Computed values

HSE06 ΔSCF on r2SCAN+rVV10 geometries gives a surface Hf atom (bonded to 5 O and N, and to O of the adsorbate; 1.3 Å below the adsorbate-free surface's top heavy atom) beside intact adsorbed RuO4 on aminated m-HfO₂(001) with 3.8 bridging NH₂/nm² and 3.8 bridging OH/nm² (adsorbed at a surface density of 0.95 × 10¹⁴ per cm²) (remark: its lab check passed, but had no case like this; the surface is metastable, as it has a lower form; its calibration, in a metal, may not carry over; less sure for a transition metal in a compound) a core-level Hf 4f7/2 binding energy (from the vacuum level of the adsorbate-free surface, calibrated to one measured line) of 20.62 eV.